Simulation summary

At the HSE level, Cd2GeO4 (space group I4/mmm) shows a theoretical smallest direct gap of 3.026 eV and a median optical excitation energy of 9.752 eV.

At the HSE level, AlRu₅W₂ (space group No. 38) shows a theoretical E_gap of 0.0 eV.

According to GGA-PBEsol, CaO₂Zn (space group No. 59) (-2.4% biaxial strain in the (001) plane) has a cell length a of 3.097 angstrom, a lattice constant b of 4.538 angstrom, a length of lattice vector c of 6.392 angstrom, a crystallographic density Dx of 5.082 g/cc, an average nearest-neighbor distance of 2.155 angstrom and a shortest Zn–neighbor distance in the first coordination shell of 2.084 angstrom.

At the rev-vdW-DF2 level, C2F6Te (space group P21/m) shows a mean atomic volume of 15 Å3/atom.

According to HSE, CdMgSe₂ (space group No. 8) has an avg. NN distance at the Se site (4 neighbors) of 2.619 angstrom.

According to r²SCAN+D3(BJ), C₉H₉ClO₃ (space group No. 4) (at 2 GPa) has a relative change in volume ΔV/V0 of -11.15 %.

According to r²SCAN, TaMoCN (space group R-3m) has a crystallographic density Dx of 11.67 g/cc, an average nearest-neighbor distance of 2.166 angstrom, a cell length a of 3.141 angstrom, a length of lattice vector c of 30.27 angstrom and an avg. NN distance at the Mo site (6 neighbors) of 2.204 angstrom.

According to TM, Cu₅SiSn (space group No. 123) has a mean density of states in a window of roughly ±0.2 eV centred on EF of 0.295 states/eV per atom.